amorphous InGaZnO4 of low density (5.24 g/cm³), O atom (neighbours Zn at 2.06 Å (which has 3 O), In at 2.13 Å (5 O), In at 2.15 Å (6 O), In at 2.19 Å (5 O); 3.25 Å from the defect) at interstitial H (charge -1; as H on metal; nearest metals Zn at 1.6 Å, Zn at 1.7 Å, In at 3.3 Å, Zn at 3.4 Å and Zn at 3.4 Å) by r2SCAN (remark: not checked against measurements; a learned potential made the glass; usually not the lowest form at this charge; without the cell's charged background, about 0.2 eV higher per unit of positive charge; with the core hole its sign may differ) => initial-state O 1s binding-energy shift (relative to its element's mean in the defect-free film) -0.33 eV, initial-state O 1s binding-energy shift (relative to the same atom without the defect) 0.41 eV
orthorhombic antipolar HfO2 (space group No. 61, Pbca) containing calcium on 6.25% of its cation sites and charge-balancing oxygen vacancies on 3.12% of its O sites, fully relaxed, single Hf30Ca2O62 SQS by HSE06 on r2SCAN+rVV10 geometries (remark: not checked against measurements) => energy relative to the polar Pca21 phase -14.5 meV per formula unit
TaC (Fm-3m), randomly placed N atoms on C sites, 2.9 per 100 lattice sites, or 6% of the C sites, atoms at rest, averaged over directions by LDA + Kubo-Greenwood on PBEsol geometries (remark: not checked against measurements; the extrapolation to zero broadening is over 20% unsure) => residual resistivity 7.8 μΩ cm, residual resistivity per defect concentration 2.7 μΩ cm per % of sites
amorphous oxide with a metal composition of In:Ga:Zn = 1:4:1, Ga atom (neighbours O at 1.81, 1.83, 1.83 and 1.87 Å; nearest metal Ga at 2.89 Å), pristine, quenched model 1 by r2SCAN ΔSCF (remark: not checked against measurements; a learned potential made the glass) => core-level Ga 2p binding-energy shift (relative to its element's mean in the defect-free film) -0.01 eV
gas-phase dissociation B(OMe) → B + OCH3 by ωB97M-V//ωB97X-D3(BJ) (remark: not checked against measurements) => bond dissociation energy at 0 K 6.31 eV
NH2/NH-terminated amorphous Si3N4 (4.3 NH2/nm², 4.3 NH/nm²), reaction N-H* + Ru(tmm)(CO)3 → N-Ru(CO)3(tmm·H)* (Ru(tmm)(CO)3 = tricarbonyl(trimethylenemethane)ruthenium) at a full inhibitor layer of pivalic acid (bound by tBuCOOH + NH2* → C5H9O2* + NH3; 3.4 per nm²), less one molecule per cell,, slab cell with a surface area of 1.16 nm² by HSE06-D3(BJ)//r2SCAN+rVV10 (remark: not checked against measurements; from a constrained structure, not a true saddle; its edge-sharing tetrahedra may be unusually reactive; one patch of a glass that a learned potential made; the slab has a lower form) => transition-state energy (relative to the separated reactants) 1.51 eV, activation barrier (from the adsorbed state) 2.23 eV, shift of the transition-state energy by the inhibitor (inhibited less uninhibited surface, each at its best site) 1.16 eV
amorphous Al2O3 with 7.2 OH per nm², tetrakis(dimethylamido)hafnium adsorbed on a full inhibitor layer of aniline (bound by aniline + OH* → C6H6N* + H2O; 4.5 per nm²), 1.11 nm² cell, gas at 10 Pa by transition-state theory on rev-vdW-DF2//r2SCAN+rVV10 (remark: not checked against measurements; one patch of a glass that a learned potential made; the slab has a lower form; with estimated vibrations) => log10 of the equilibrium fractional coverage by the intact molecule, ignoring reactions (250 °C) -10.2
[IrCl5(H2O)]²⁻ dissolved in water, singlet octahedral complex by B3LYP-D4/C-PCM with no outer waters => shortest bond length from Ir to Cl 2.363 Å, longest bond length from Ir to Cl 2.409 Å, bond length from Ir to water 2.147 Å
amorphous SiOₓ with x = 1.75 (modelled as Si40O70), reaction Si-O + H2O → Si-OH + H-O of one molecule with one Si-O bond, at one 1.62 Å bond picked as typical, with the attacked Si bonded to 4 O, and the leaving O to 2 Si at an angle of 125° to the bond by r2SCAN+rVV10 (remark: barely checked against measurements; the glass is a bond-switching model; probably about 0.2 eV too low, to judge by coupled cluster on molecules; the highest of 2 saddles) => transition-state energy (relative to the free gas and the empty glass) 1.15 eV, activation barrier (from the molecule's lowest state beside the bond) 1.64 eV
anatase TiO2 (I41/amd), P on O's site, with the pure elements as reservoirs by HSE06 (remark: an unsure finite-size correction; not checked against measurements) => formation energy with Fermi level in mid gap -4.97 eV, most stable charge with Fermi level in mid gap 7 e, formation energy with Fermi level at valence band top (charge +7) -17.86 eV
the gas-phase insertion AlF3 + SiH2 → Al(SiH2F)F2 by transition-state theory with Eckart tunneling on PW6B95-D3(BJ)//ωB97X-D3(BJ) (remark: the same calculation in ωB97M-V missed its lab check on rates; in ωB97M-V at 300 °C it's limited by collisions, so only an upper bound; overstated, as the saddle lies below the reactants; may be far slower at low pressure) => log10 of the rate constant in cm³ molecule⁻¹ s⁻¹ (100 °C, high-pressure limit) -9.3, log10 of the rate constant in cm³ molecule⁻¹ s⁻¹ (200 °C, high-pressure limit) -9.3, log10 of the rate constant in cm³ molecule⁻¹ s⁻¹ (300 °C, high-pressure limit) -9.2, log10 of the rate constant in cm³ molecule⁻¹ s⁻¹ (400 °C, high-pressure limit) -9.2
α-quartz SiO2 (P3221), interstitial N, net spin 1 μB at charge -2 and 0 μB at charge -3, in a metastable form at charge -3 by HSE06 (remark: one charge is never the lowest (negative U); an unsure charge correction) => transition level above valence band (-2/-3) 6.73 eV, transition level below conduction band (-2/-3) 1.09 eV
layer of Br adatoms on the Al-terminated (110) surface of Al3Ta, lateral cell area: 1.4 nm² by rev-vdW-DF2 (remark: lies above a mixture of thinner and denser layers in rev-vdW-DF2) => work function (5.7 per nm²) 5.44 eV, mean Bader charge per adsorbate (5.7 per nm²) -0.76 e
ionizing electron–molecule collision e + B(SiH3) → SiH3 + B⁺ + 2e in the gas phase by r2SCAN-D4//ωB97X-D3(BJ) (remark: not checked against measurements; a structure keeps a stray imaginary mode) => thermochemical threshold energy at 0 K 11.27 eV
one Mo atom on defect-free freestanding single-layer 1T-SnS2, relaxed adsorption geometry by r2SCAN+rVV10 (remark: this method missed its lab check) => distance from the sheet's mid-plane 2.29 Å
the gas-phase dissociation CHCl3 → CCl3 + H by CCSD(T)//ωB97X-D3(BJ) (remark: not checked against measurements) => bond dissociation energy at 0 K 3.97 eV
O–S pair (neutral atoms, isolated), lowest state found, impact parameter b = 0, vs. E_cm by scalar-relativistic PBE0 (remark: not checked against measurements) => distance of closest approach (at 1 eV) 1.143 Å, distance of closest approach (at 3 eV) 1.112 Å, distance of closest approach (at 10 eV) 1.033 Å, distance of closest approach (at 30 eV) 0.911 Å, distance of closest approach (at 100 eV) 0.735 Å, distance of closest approach (at 300 eV) 0.528 Å
bare Ru(0001) slab, reaction [C2H3O2]* + Hf(NO3)4 → NO3* + [C2H3O2]Hf(NO3)3* at a full inhibitor layer of acetic acid (bound by AcOH → C2H3O2* + ½ H2; 7.6 per nm²), 10 Pa gas pressure, 1.57 nm² cell by transition-state theory on rev-vdW-DF2//r2SCAN+rVV10 (remark: not checked against measurements; an inhibitor lifts off the surface, over an unknown barrier; an unconfirmed saddle; the adsorbed precursor is ionized, so this holds only at about one per cell; with estimated vibrations) => log10 of the rate constant of the reaction from the adsorbed state in s⁻¹ (250 °C) 5.1
S–Cr pair (neutral atoms, isolated), spin treatment: unrestricted, state: lowest found by scalar-relativistic r2SCAN => net number of unpaired spins (0.5 Å apart) 2, net number of unpaired spins (0.6 Å apart) 2, net number of unpaired spins (0.7 Å apart) 2, net number of unpaired spins (0.8 Å apart) 4, net number of unpaired spins (0.9 Å apart) 4, net number of unpaired spins (1 Å apart) 2
a 6-atom W cluster on bare TiN(100), lowest form found, unreacted with the surface by r2SCAN+rVV10 (remark: this method missed its lab check; a larger cell may hold a lower, longer shape) => binding energy per atom against isolated adatoms (positive if bound) 2.63 eV, energy per atom relative to the bulk metal 2.46 eV, binding energy per atom against free atoms (positive if bound) 5.90 eV, energy to split into adsorbed clusters of 4 and 2 atoms 3.34 eV, energy to split into adsorbed clusters of 3 and 3 atoms 5.03 eV
Al2O3 on InGaZnO4 (both amorphous), O vacancy with added 2 F (charge 0; 0.5 Å into the amorphous Al2O3 from the interface; nearest its centre are F at 0.9 Å, F at 1.4 Å and Al at 1.6 Å) in a stack by PBEsol on HSE06 geometries (remark: atoms' shifts narrowly missed their lab check; one small model of the interface; includes a wider rearrangement of the stack; atoms move off their sites) => initial-state O 1s binding-energy shift caused by the defect (one atom 3.2 Å from the defect's centre) 0.33 eV, initial-state In 3d binding-energy shift caused by the defect (one atom 3.3 Å from the defect's centre) 0.42 eV, initial-state O 1s binding-energy shift caused by the defect (one atom 3.4 Å from the defect's centre, the lower in value of 2 sorts there) -0.48 eV, initial-state O 1s binding-energy shift caused by the defect (one atom 3.4 Å from the defect's centre, the higher in value of 2 sorts there) 0.19 eV, initial-state Al 2p binding-energy shift caused by the defect (one atom 3.4 Å from the defect's centre) 0.14 eV, initial-state Al 2p binding-energy shift caused by the defect (one atom 3.5 Å from the defect's centre) 0.56 eV
nickel monosilicide (NiSi) (Pnma, no. 62), one N atom captured by the Ni monovacancy, N with 3 Si and 1 Ni neighbors by r2SCAN+rVV10 on rescaled r2SCAN geometries (remark: not checked against measurements) => binding energy of interstitial N to the vacancy (positive if they attract, without zero-point energy) 1.98 eV, binding energy of interstitial N to the vacancy (positive if they attract, with zero-point energy from r2SCAN) 1.99 eV
a-HfO2 functionalized with OH at 6.7 groups/nm², B atom (bonded to 3 F, and to O of the surface) of intact adsorbed BF3, adsorbed at a surface density of 0.84 × 10¹⁴ per cm² by HSE06 ΔSCF on r2SCAN+rVV10 geometries (remark: not checked against measurements; one small patch, and a learned potential made the glass; a bond of the surface opens) => core-level B 1s binding-energy shift (relative to B bonded to 3 F in gaseous BF3) -4.31 eV
the gas-phase dissociative ionization e⁻ + Hf(OMe)2 → Hf(OMe)⁺ + OCH3 + 2 e⁻ by r2SCAN-D4//ωB97X-D3(BJ) (remark: not checked against measurements) => thermochemical threshold energy at 0 K 10.92 eV